Simulation summary

Calculations on migration of the Ge_Sn–V_Sn pair in rutile tin dioxide (No. 136) (path: the lowest for long-range travel, charge -4) with DFT (PBEsol) (remark: depends on the cell's size; a rival form or path lies close; not checked against measurements) yield a ΔV_m (> 0 if the migration barrier rises under compression) of 10.3 Å^3, a rate of change of the diffusion barrier with equibiaxial tensile strain in the (001) plane of -209 meV/%, a minimum strain derivative of the migration barrier over orientations, uniaxial stress along [100] (tensile strain positive) of -58 meV/% and a (∂E_m/∂ε)_max over orientations, uniaxial stress along [100], tension positive of -23 meV/%.

With DFT (PBEsol), we obtain for migration of the Ar interstitial in cuprite (cuprous oxide) (path: the lowest for long-range travel, charge 0) (remark: not a true saddle in this method; an unconfirmed saddle; depends on the cell's size; not checked against measurements) a ΔV_m (> 0 if the migration barrier rises under compression) of -14.6 Å^3, a dE_m/dε for in-plane biaxial strain, (001) plane (ε > 0 in tension, min. over orientations) of -45 meV/%, a dE_m/dε for in-plane biaxial strain, (001) plane (ε > 0 in tension, max. over orientations) of 75 meV/%, a minimum strain derivative of the migration barrier over orientations, uniaxial stress along [110] (tensile strain positive) of -67 meV/% and a (∂E_m/∂ε)_max over orientations, uniaxial stress along [110], tension positive of 54 meV/%.

Calculations on migration of the Be interstitial in cubic yttrium oxide (No. 206) (path: the lowest for long-range travel, charge +2) with r2SCAN meta-GGA (remark: a rival form or path lies close; not checked against measurements) yield a ΔV_m (> 0 if the migration barrier rises under compression) of -5.9 Å^3, a dE_m/dε for in-plane biaxial strain, (001) plane (ε > 0 in tension, min. over orientations) of -14 meV/%, a dE_m/dε for in-plane biaxial strain, (001) plane (ε > 0 in tension, max. over orientations) of 101 meV/%, a minimum strain derivative of the migration barrier over orientations, uniaxial stress along [110] (tensile strain positive) of -12 meV/% and a (∂E_m/∂ε)_max over orientations, uniaxial stress along [110], tension positive of 89 meV/%.

With DFT (PBEsol), we obtain for As migration by the interstitial mechanism in ZrSiO4 (I41/amd) (path: the lowest for long-range travel along one line, charge +3) (remark: a rival form or path lies close; not checked against measurements) a ΔV_m (> 0 if the migration barrier rises under compression) of -0.8 Å^3, a rate of change of the diffusion barrier with equibiaxial tensile strain in the (001) plane of 35 meV/% and a strain coefficient of the migration energy under uniaxial tension along [100] of 16 meV/%.

With r2SCAN meta-GGA, we obtain for S migration by the vacancy mechanism in rhombohedral LaAlO3 (R-3c) (path: the lowest for long-range travel, on O's site, paired with a vacancy of O, charge +2) (remark: rough, as the host's stress is far from linear; a rival form or path lies close; an unconfirmed saddle; not checked against measurements) a ΔV_m (> 0 if the migration barrier rises under compression) of 2.3 Å^3, a rate of change of the diffusion barrier with equibiaxial tensile strain in the (001) plane of -103 meV/%, a minimum strain derivative of the migration barrier over orientations, uniaxial stress along [100] (tensile strain positive) of -86 meV/% and a (∂E_m/∂ε)_max over orientations, uniaxial stress along [100], tension positive of 25 meV/%.

Calculations on migration of the Zr_Ni–V_Ni pair in fcc nickel (path: the lowest for long-range travel) with RPBE (remark: this method missed its lab check) yield a ΔV_m (> 0 if the migration barrier rises under compression) of 2.5 Å^3, a dE_m/dε for in-plane biaxial strain, (111) plane (ε > 0 in tension, min. over orientations) of -56 meV/%, a dE_m/dε for in-plane biaxial strain, (111) plane (ε > 0 in tension, max. over orientations) of -24 meV/%, a minimum strain derivative of the migration barrier over orientations, uniaxial stress along [100] (tensile strain positive) of -84 meV/% and a (∂E_m/∂ε)_max over orientations, uniaxial stress along [100], tension positive of 55 meV/%.

With HSE06 hybrid DFT, we obtain for migration of the Sn_Ca–V_Ca pair in fluorite calcium fluoride (path: the lowest for long-range travel, charge 0) (remark: a rival form or path lies close; not checked against measurements) a ΔV_m (> 0 if the migration barrier rises under compression) of 18.7 Å^3, a dE_m/dε for in-plane biaxial strain, (001) plane (ε > 0 in tension, min. over orientations) of -191 meV/%, a dE_m/dε for in-plane biaxial strain, (001) plane (ε > 0 in tension, max. over orientations) of -68 meV/%, a minimum strain derivative of the migration barrier over orientations, uniaxial stress along [110] (tensile strain positive) of -99 meV/% and a (∂E_m/∂ε)_max over orientations, uniaxial stress along [110], tension positive of 63 meV/%.

With r2SCAN meta-GGA, we obtain for migration of the Au_W–V_W pair in alpha-tungsten (path: the lowest for long-range travel) (remark: the same calculation in PBEsol missed its lab check) a ΔV_m (> 0 if the migration barrier rises under compression) of 1.1 Å^3, a dE_m/dε for in-plane biaxial strain, (110) plane (ε > 0 in tension, min. over orientations) of -89 meV/%, a dE_m/dε for in-plane biaxial strain, (110) plane (ε > 0 in tension, max. over orientations) of 57 meV/%, a minimum strain derivative of the migration barrier over orientations, uniaxial stress along [100] (tensile strain positive) of -18 meV/% and a (∂E_m/∂ε)_max over orientations, uniaxial stress along [100], tension positive of 4 meV/%.